crystal, space group, system, method, remark, result
PdFe6, C2/m, -, GGA-PBEsol, -, V/N 11.8 A^3/atom
IrRu6, R-3m, -, SevenNet-l3i5 (machine-learned potential), -, shear modulus (VRH average) 101.9 GPa; Young's modulus (Voigt–Reuss–Hill average) 277.5 GPa; C11 501.4 GPa; C12 269.2 GPa; C13 233.8 GPa; C33 529.0 GPa
CrZrNbN3, I4mm, -, r²SCAN, doubtful, formation energy -1.24 eV per atom
C22H24S2, P-1, at 3 GPa, LDA, -, electron effective mass m* 3.90 m_0